We ran r²SCAN+rVV10 on the band of the bend of CH bonded to two C and Ru (mixed with the skeletal bend at CH bonded to two C and Ru; the 6th highest in wavenumber of 6 such; 5 modes per cell) at the reacting site after the step O-H* + RuCpEt(CO)2 → O-Ru(C5H5)(CO)2* + C2H6 on α-cristobalite SiO2(101) with 4.9 single silanols per nm² (1.6 nm² cell) (remark: not checked against measurements; the product may have lower forms) and found that its infrared intensity (per cell, field normal to the surface) is 14 km/mol.